First-principles data

| formula | system | method | remark | shortest distance to a surface H atom [Å] | net Bader charge of the cluster [e] | Hirshfeld-partitioned net spin moment on the supported cluster [μB] | energy to detach the cluster from the support with its shape held frozen (positive if bound) [eV] |
|---|---|---|---|---|---|---|---|
| Rh_6/SiO2(101) (α-cristobalite, 2.4 OSiMe3 nm⁻², 2.4 OH nm⁻²) | lowest flat-lying form | r2SCAN+rVV10 | may include a change of the surface itself; an atom lies within the surface; the flat form isn't level | 1.66 | 0.28 | 0.1 | 3.10 |